Calculated properties

Li2Cu5S5 [R3m]; r²SCAN; magnetic moment: 0.00 μB/atom
cubic CsInBr3 [Fm-3m]; r²SCAN; magnetic moment: 0.00 μB/atom
Li5V3Te7O30 [P1]; r2SCAN+U (remark: the magnetic order is undecided); magnetic moment: 0.00 μB/atom
orthorhombic Ca4MgSb4 [Cmce]; r2SCAN+rVV10; magnetic moment: 0.00 μB/atom
FeO [P-1]; r2SCAN+U; magnetic moment: 0.00 μB/atom
hexagonal GdCoIr4 [P63/mmc]; r²SCAN; magnetic moment: 0.00 μB/atom
CeCo2B2C [I4/mmm]; r²SCAN; magnetic moment: 0.00 μB/atom
orthorhombic Fr4InCrCl8 [Cmmm]; r2SCAN+U; magnetic moment: 0.00 μB/atom
orthorhombic CaTi2O4 [Cmcm]; GGA-PBE; magnetic moment: 0.00 μB/atom
K2MnVO4 [I-4]; r²SCAN (remark: the magnetic order is undecided); magnetic moment: 0.00 μB/atom
Ti2O2F [C2/c]; r2SCAN+U; magnetic moment: 0.00 μB/atom
tetragonal CaNiBN [P4/nmm]; GGA-PBE; magnetic moment: 0.00 μB/atom
tetragonal SrRe2O8 [I4/m]; r2SCAN+rVV10; magnetic moment: 0.00 μB/atom
Cr3Si-type Nb3Al; GGA-PBE; magnetic moment: 0.00 μB/atom
cubic K3GaF6 [Fm-3m]; HSE; magnetic moment: 0.00 μB/atom
trigonal BaCa2N2 [P-3m1]; r²SCAN; magnetic moment: 0.00 μB/atom